First-principles data

* polar orthorhombic Hf0.5Zr0.5O2 (space group 29) with cation-site Y at 6.25% and compensating O vacancies on 1.56% of the O sublattice, (001) film at +1% biaxial strain, one quasi-random Hf15Zr15Y2O63 cell, uniform polarization reversal with the polar and spacer layers swapping roles: r²SCAN+rVV10 cell volume per cation at the saddle point 34.60 Å3, calculated bandgap (at the transition state) 3.82 eV
* amorphous indium-zinc oxide (1:1 In:Zn), O atom (of a hydroxyl; neighbours In at 2.15 Å (which has 6 O), In at 2.24 Å (5 O), In at 2.36 Å (6 O); H at 1.065 Å; 1.06 Å from the defect) at interstitial H (charge +1; as a hydroxyl; nearest metals In at 2.6 Å, In at 2.6 Å, In at 2.7 Å, In at 2.8 Å and In at 2.8 Å): r²SCAN with half a core hole (remark: such values missed their lab check; a learned potential made the glass; includes a lasting rearrangement of the glass) O K-edge absorption onset shift relative to the same atom without the defect 1.00 eV, O K-edge absorption centroid shift relative to the same atom without the defect 1.10 eV
* solid Mo(C5H4tBu)2Cl2, molecular crystal, space group P21: rev-vdW-DF2 (remark: this method missed its lab check on differences between like compounds; this functional's sublimation energies depend on the pseudopotentials) ΔE_sub (static, no vibrations) 161.3 kJ mol⁻¹, molar sublimation enthalpy Δ_subH_m(298 K) 155.5 kJ mol⁻¹, static sublimation energy without molecular relaxation 172.7 kJ mol⁻¹, molecular relaxation energy (gas-phase minimum minus isolated molecule at its crystal geometry) -11.4 kJ mol⁻¹
* the MnP-type NiSi(010) / 7 atomic planes of Ti-terminated rock-salt TiN(111) / MnP-type NiSi(010) junction, listed from the bottom up, matched at 4:15:4 surface cells, strained by up to 3.7%, each crystal's close-packed rows turned from the last one's by 5° then 5°: PBEsol + Landauer transport (remark: the same calculation in r2SCAN missed its lab check on sharp joins of pure metals; an idealized interface) ASR (area-specific resistance) 3.87 fΩ m², average electron reflection coefficient 69.1 %, Landauer conductance per unit cross-sectional area 0.1784 ×10¹⁵ S/m²
* α-GeSe in #62, substitutional gallium impurity at the germanium site (Ga(Ge)), with the pure elements as reservoirs: r²SCAN+rVV10 with HSE06 band edges (remark: not checked against measurements) formation energy for E_F in the middle of the band gap -0.15 eV, preferred defect charge q with the electron chemical potential at mid-gap -1 e
* (2×2)-O/Ru(0001) (0.25 ML, hcp hollow), O atom (bonded to C and Hf, and to Ru of the surface; one of 2 alike) of intact adsorbed Hf(OMe)4, coverage 0.99 per nm²: RPBE ΔSCF on r²SCAN+rVV10 geometries (remark: not checked against measurements) core-level O 1s binding-energy shift (relative to O bonded to C and Hf in gaseous Hf(OMe)4, after adding the adsorbate-free surface's work function) -0.86 eV
* amorphous Ta2O5 with 4.7 OH per nm², etch step *Ta + *OH + HF(g) → *Ta-F + H2O(g) (HF turning OH into H2O), at a site with one Ta that starts bonded to O at 1.88, O at 1.93, O at 1.98, O at 2.01, O at 2.02 and O at 2.14 Å, 1.27 nm² cell: HSE06-D3(BJ)//r²SCAN+rVV10 (remark: not checked against measurements; a higher saddle may lie on the way; one patch of a glass that a learned potential made; the saddle covers only a later part of the step; the saddle covers only part of the step; the surface is metastable, as it has a lower form) reverse barrier from the adsorbed products 0.31 eV
* BuSH adsorbed on hydroxylated anatase TiO2(001), with 4.7 terminal OH per nm², coverage 0.78 per nm², intact: r²SCAN+rVV10 (remark: the real surface's reconstruction is left out) surface deformation energy 0.08 eV, deformation energy of the adsorbate 0.03 eV, ΔE_int of the deformed adsorbate and slab -0.90 eV, nonlocal vdW term of the adsorption energy -0.35 eV
* gas-phase reaction V(OtBu)4 + H2O → V(OH)(OtBu)3 + tBuOH: PBE0-D3(BJ) (remark: not checked against measurements; the barrier from the reactants' complex may be much higher) H_TS − ΣH(separated reactants) at 298 K, one step 40.6 kJ mol⁻¹, entropy change from separated reactants to the transition state of one step (298 K, 1 bar) -170 J/(mol K)
* H2_ads + O_ads -> OH_ads + H_ads on RuAl(100) (Al-terminated): RPBE//rev-vdW-DF2 activation energy E_a (reference: reactants adsorbed separately) 0.35 eV
* AlH(CH3)Br on the Al-terminated (110) surface of Al3Ta: detailed balance with unit sticking on RPBE//rev-vdW-DF2 (remark: the same calculation in rev-vdW-DF2 missed its lab check on binding energies) desorption rate constant at 200 °C, log10(k/s⁻¹) 3.9, desorption rate constant at 300 °C, log10(k/s⁻¹) 6.2, desorption rate constant at 400 °C, log10(k/s⁻¹) 7.9
* gaseous CF3SF5, name: trifluoromethylsulfur pentafluoride: ωB97M-V//ωB97X-D3(BJ) F 2p character of the vertically ionized orbital 69 %, C 2p character of the vertically ionized orbital 10 %, S 3p character of the vertically ionized orbital 8 %, C 2s character of the vertically ionized orbital 5 %, ionized-orbital character not attributable to occupied free-atom shells (vertical ionization) 5 %, √⟨r²⟩ of the orbital emptied upon vertical ionization 1.7 Å
* MgO in Fm-3m, N on O's site, neutral, 1 unpaired electron: HSE06 (partly with r²SCAN force constants) + T-matrix and Boltzmann transport (remark: the same calculation in r2SCAN missed its lab check; leaves out scattering by the defect's spin or reorientation; the change in the bonds probably reaches beyond the atoms calculated) defect concentration giving Δκ_L/κ_L,0 = −10% at 300 K 5.2e+19 cm⁻³, defect concentration giving Δκ_L/κ_L,0 = −50% at 300 K 8.6e+20 cm⁻³
* Ir in #225, free-standing 3.11 nm thick (111) film, 14 atomic layers, with 7.8 H atoms/nm² adsorbed in an ordered layer on the top face, 300 K, current along [1-21]: r2SCAN (remark: not checked against measurements) ballistic conductance normalised to width 61.1 G₀/nm, specific ballistic conductance G_b/A 1.52 ×10¹⁵ S/m², Sharvin conductance per unit area relative to the bulk value 0.765, CRTA conductivity divided by the bulk value at identical τ 0.606, ballistic conductance relative to the clean film along the same crystal direction 0.898
* zinc-blende InP in F-43m, Gd on In's site, neutral, 1e20 defects/cm³, 300 K, relaxation-time approximation: HSE06 (partly with r²SCAN force constants) + T-matrix and Boltzmann transport (remark: the same calculation in r2SCAN missed its lab check) phonon frequency at 50% cumulative lattice thermal conductivity 1.3 THz, mean free path below which phonons carry 50% of the heat 240 nm
* clean Mo(110), reaction Hacac → acac* + H* (by O-H scission; Hacac = acetylacetone (enol)), 1.12 nm² cell: RPBE//r²SCAN+rVV10 (remark: not checked against measurements) ΔE, separated reactants → adsorbed products -1.32 eV
* Ga1 In1 O4 Zn1 in #10, nitrogen–vacancy defect pair (N(O)–V(In)), Ga and Zn ordered in rows, charge 0, spin 1, on the In site with 6 O at a mean 2.19 Å and the O site with 1 Ga and 3 In at a mean 2.15 Å, about C1 symmetry, nucleus: In with 5 O at 2.09 to 2.26 Å and 1 N at 2.45 Å, 2.45 Å from the atom with the most spin: DD-PBE0 on HSE06 geometries (remark: the isotropic part lacks core polarization) isotropic hyperfine coupling constant a_iso for ¹¹⁵In 97.6 MHz, anisotropic ¹¹⁵In hyperfine interaction constant b (A∥ = a + 2b) 10.7 MHz
* clean TiN(100), MoO2Cl2 adsorbed on a full inhibitor layer of 1,3-dimethylimidazol-2-ylidene (bound by IMe → C5H7N2* + ½ H2; 3.4 per nm²), less one molecule per cell,, 1.78 nm² cell: r²SCAN+rVV10 (remark: not checked against measurements; its electronic state is in doubt) ΔE_ads for the molecularly adsorbed state (negative = stable) -4.77 eV
* gas-phase dissociation PtMe → Pt + CH3: r²SCAN-D4//ωB97X-D3(BJ) (remark: not checked against measurements; a ground state's spin is unsure) bond cleavage energy at 0 K 2.97 eV
* hydrogen-passivated Si(111) surface with one H per outermost Si atom, N atom (in C9H24HfN3; bonded to 2 C and Hf; one of 3 alike) of the adsorbed product of the step Si-H* + Hf(NEtMe)4 → Si-Hf(NEtMe)3* + HNEtMe, coverage 0.87 per nm²: r²SCAN+rVV10 (remark: the product may have lower forms) N–C bond length 1.45 Å, N–Hf bond length 2.01 Å, Δz above the uppermost heavy atom of the adsorbate-free surface 3.8 Å
* gas-phase reaction Cr(CO)5(SMe2) → Cr(CO)4(SMe2) + CO: a collision-limit estimate on CCSD(T)//PBE0-D3(BJ) (remark: not checked against measurements; the program warned about an electronic state) log10 of an upper bound on the high-pressure rate constant in s⁻¹ at 200 °C 1.3, log10 of an upper bound on the high-pressure rate constant in s⁻¹ at 300 °C 4.3, log10 of an upper bound on the high-pressure rate constant in s⁻¹ at 400 °C 6.4
* clean Cu(111), reaction MeSH → SMe* + H* (by S-H scission; MeSH = methanethiol), 0.88 nm² cell: r²SCAN+rVV10 (remark: not checked against measurements) ΔE, separated reactants → adsorbed products -1.59 eV
* 4H-SiC in P63mc, C on Si's site next to F on C's site, in its lowest form at each charge: HSE06 (remark: not checked against measurements) ΔE_f (q = +1, E_F = E_VBM) at a hydrostatic volume change ΔV/V_0 = -1.5% -64 meV, ΔE_f (q = +1, E_F = E_VBM) at a hydrostatic volume change ΔV/V_0 = +1.5% 56 meV, change in defect formation energy at +2% biaxial strain in the (001) plane for charge state +1, with the Fermi level at the VBM 35 meV, strain-induced shift in formation energy for the lowest-energy defect orientation, uniaxial stress along [100], -1% strain, q = +1, E_F = E_VBM -5 meV, strain-induced shift in formation energy for the lowest-energy defect orientation, uniaxial stress along [100], +1% strain, q = +1, E_F = E_VBM 5 meV
* a-Al2O3 with OH coverage of 7.2 nm⁻², O atom (in CH2O; bonded to C, and to Al of the surface) of reacted HCHO (turned into CH3O2 (with OH from the slab, on Al)), coverage 0.90 per nm²: HSE06 ΔSCF on r²SCAN+rVV10 geometries (remark: one small patch, and a learned potential made the glass; the surface is metastable, as it has a lower form; other products may be lower) O 1s core-electron binding energy (CEBE) from the adsorbate-free substrate's vacuum level on a scale anchored to one measured line 536.32 eV, binding energy offset of the oxygen 1s photoemission peak from the substrate's own peak 0.33 eV